DFT results

Compound	Space group	System	Method	Result
AuCuSn$_{2}$	No. 156	Sb$_{Sn}$ defect (site 1 of 8), 1 out of 24	r2SCAN+SOC	density of states within about 0.4 eV of the Fermi level 0.333 states/eV per atom
ClPd$_{8}$Te$_{7}$	No. 164	two solute atoms far from each other	DFT-LDA	density of states within about 0.4 eV of the Fermi level 0.543 states/eV per atom
BiCu$_{4}$Mg	No. 216	Sn$_{Bi}$ defect, doped with 25% tin	r²SCAN	density of states within about 0.4 eV of the Fermi level 0.286 states/eV per atom
BiSb$_{5}$Sc$_{8}$	No. 82	Sn$_{Sb}$ defect (site 1 of 2), 1 out of 10	HSE	density of states within about 0.4 eV of the Fermi level 0.804 states/eV per atom
CrN	No. 139	Sb$_{Cr}$ defect, 1 out of 16	r2SCAN+rVV10	density of states within about 0.4 eV of the Fermi level 0.194 states/eV per atom; spin polarisation near the Fermi level -10.54 %; net spin moment of the cell 2.456 μB; largest spin moment on one atom 2.590 μB
CoS	No. 164	Ni$_{Co}$ defect, 1 out of 18	BLYP	density of states within about 0.4 eV of the Fermi level 0.779 states/eV per atom
MoN$_{2}$Ta$_{3}$	No. 156	S$_{N}$ defect (next to 6 Ta), 1 out of 8	GAM	density of states within about 0.4 eV of the Fermi level 0.573 states/eV per atom
HfN$_{8}$Ti$_{7}$	No. 65	N$_{i}^{×}$ defect, supercell of 32 atoms	DFT-LDA	density of states within about 0.4 eV of the Fermi level 0.385 states/eV per atom